Simulation summary

With DFT (r2SCAN), we obtain for rock-salt ZrC (space group Fm-3m) (partner: SrTiO3(001)) a work of adhesion to the (001) face of SrTiO3 calculated with the r²SCAN meta-GGA of 1.03 J m-2.